{"formula": "ZrPtSe2Te2", "sg": "#156", "case": "point defect Sb_Se (next to 3 Zr), 1 in every 8 substituted", "xc": "r²SCAN+SOC", "remark": "doubtful: it includes the strain energy of another functional's geometry", "substitution energy [eV]": 2.0}
{"formula": "Ti2RuZn", "sg": "#123", "case": "point defect Al_Zn, 1 in every 8 substituted", "xc": "DFT-PBEsol", "substitution energy [eV]": -0.3}
{"formula": "La2ScRh4Si3", "sg": "#21", "case": "point defect Ag_Rh (site 2 of 3), 1 in every 12 substituted", "xc": "r²SCAN+SOC", "remark": "doubtful: it includes the strain energy of another functional's geometry", "substitution energy [eV]": 2.3}
{"formula": "Hf2Zr5TaN8", "sg": "#1", "case": "point defect C_N (site 8 of 8), 1 in every 16 substituted", "xc": "DFT (r2SCAN)", "substitution energy [eV]": 1.9}
{"formula": "IrCuAl2", "sg": "#67", "case": "point defect Ga_Al (14-fold site), 1 in every 24 substituted", "xc": "r²SCAN+SOC", "remark": "doubtful: it includes the strain energy of another functional's geometry", "substitution energy [eV]": 0.8}
{"formula": "Mg2Zn3Ga4", "sg": "Fmmm", "case": "Cu substituting for Ga, 1 in 16", "xc": "BEEF-vdW", "remark": "doubtful: it includes the strain energy of another functional's geometry", "substitution energy [eV]": 0.0}
{"formula": "NbRu2Al", "sg": "Fm-3m", "case": "Pd substituting for Al, 1 in 8", "xc": "DFT-PBEsol", "substitution energy [eV]": 2.7}
{"formula": "Mg2C3", "sg": "#58", "case": "point defect Ni_C (2-fold site), 1 in every 24 substituted", "xc": "N12", "substitution energy [eV]": 3.9}
{"formula": "CsMgTlCl6", "sg": "#149", "case": "point defect S_Cl, 1 in every 18 substituted", "xc": "hybrid DFT (HSE06)", "substitution energy [eV]": 2.5}
{"formula": "anti-ThCr2Si2-type La2BiO2", "case": "point defect Ca_La, 1 in every 10 substituted", "xc": "PET-MAD-S 1.6 (machine-learned potential)", "substitution energy [eV]": 1.2}
{"formula": "AuCu5Sn4Bi2", "sg": "#156", "case": "point defect Si_Bi (next to 6 Cu), 1 in every 6 substituted", "xc": "optPBE-vdW", "substitution energy [eV]": 0.4}
{"formula": "As2Se3", "sg": "C2/m", "case": "Sc substituting for As (6-fold site), 1 in 12", "xc": "MACE-MPA-0+D3(BJ) (machine-learned potential)", "substitution energy [eV]": -3.9}
{"formula": "SrRh2As2", "sg": "#14", "case": "point defect Y_Sr, 1 in every 8 substituted", "xc": "MACE-MPA-0 (machine-learned potential)", "substitution energy [eV]": 0.1}
{"formula": "InBiO4", "sg": "#13", "case": "point defect N_O (next to 2 Bi and 1 In), 1 in every 16 substituted", "xc": "DFT-PBEsol", "substitution energy [eV]": 4.3}
{"formula": "Mg3AuN", "sg": "#221", "case": "point defect Se_N, 1 in every 8 substituted", "xc": "DFT (r2SCAN)", "remark": "doubtful", "substitution energy [eV]": 2.3}
{"formula": "Zr3SSe3Te2", "sg": "#156", "case": "point defect As_Te (site 1 of 2), 1 in every 8 substituted", "xc": "r²SCAN+D3(BJ)", "substitution energy [eV]": 1.1}
{"formula": "CaTlTeI", "case": "point defect Se_I in a sheet, 1 in every 9 substituted", "xc": "SevenNet-l3i5 (machine-learned potential)", "substitution energy [eV]": 1.1}
{"formula": "tetragonal SrHfO3", "sg": "#140", "case": "point defect Ti_Sr, 1 in every 8 substituted", "xc": "MACE-MPA-0 (machine-learned potential)", "substitution energy [eV]": 3.4}
{"formula": "Ga4N2PAs", "sg": "#6", "case": "point defect Mg_Ga (site 1 of 4), 1 in every 16 substituted", "xc": "DFT-PBEsol", "substitution energy [eV]": 0.1}
{"formula": "Ti3VFe4", "sg": "#123", "case": "point defect Co_Fe (8-fold site), 1 in every 16 substituted", "xc": "DFT-PBEsol", "substitution energy [eV]": 0.2}
{"formula": "ZrAuGe2", "sg": "#12", "case": "point defect Ga_Au, 1 in every 8 substituted", "xc": "hybrid DFT (HSE06)", "remark": "doubtful: it includes the strain energy of another functional's geometry", "substitution energy [eV]": -0.7}
{"formula": "chalcopyrite ZnGeAs2", "case": "point defect Cl_As, 1 in every 16 substituted", "xc": "DFT-PBEsol", "remark": "doubtful", "substitution energy [eV]": 0.6}
{"formula": "NiB4", "sg": "#166", "case": "point defect P_B (7-fold site), 1 in every 52 substituted", "xc": "DFT (r2SCAN)", "substitution energy [eV]": 1.9}
{"formula": "SrRuRhP2", "sg": "#119", "case": "point defect Hf_Sr, 1 in every 5 substituted", "xc": "r²SCAN+SOC", "remark": "doubtful: it includes the strain energy of another functional's geometry", "substitution energy [eV]": 3.7}